DFT results

* bare C54-TiSi2(001), Mo atom (bonded to 5 Cl, and to 2 Si and 2 Ti of the surface) of intact adsorbed MoCl5, coverage 0.64 per nm²: r2SCAN+rVV10 (remark: the thin slab distorts; the surface is metastable, as it has a lower form; at best metastable, as a reacted form is lower) length of the shortest molybdenum–chlorine bond 2.38 Å, max. Mo-Cl bond distance 2.66 Å, adsorbate–substrate bond distance d(Mo–Si) 2.50 Å, d_min(Mo_ads–Ti_surf) 3.11 Å, maximum Mo–Ti bond distance to the substrate 3.12 Å, height above the topmost non-hydrogen atom of the adsorbate-free surface 2.0 Å
* bare Ir(111) surface, Mo atom (in Cl4Mo; bonded to 4 Cl, and to 2 Ir of the surface) of the adsorbed product of the step MoCl5 → MoCl4* + Cl*, coverage 0.98 per nm²: r2SCAN+rVV10 (remark: the product may have lower forms) length of the shortest molybdenum–chlorine bond 2.28 Å, max. Mo-Cl bond distance 2.44 Å, d_min(Mo_ads–Ir_surf) 2.31 Å, maximum Mo–Ir bond distance to the substrate 2.92 Å, height above the topmost non-hydrogen atom of the adsorbate-free surface 2.3 Å